Simulation summary

formula, space group, theory, result
La3SbN, Cmmm, r²SCAN+rVV10, volume 26.1 Å³/atom
KOsOF4, C2/m, DFT-r2SCAN, magnetic moment 0.00 μB/atom
Tl3SeF, P21/m, DFT-HSE06, calculated band gap 0.46 eV
Ti3LiCs2F12, R-3m, DFT-HSE06, calculated band gap 3.30 eV